DFT results

When the praseodymium–ruthenium anti-site defect pair in Ru2Pr2O7 [Fd-3m, no. 227] (charge: 0) is calculated with r²SCAN, the close anti-site pair energy is 2.76 eV.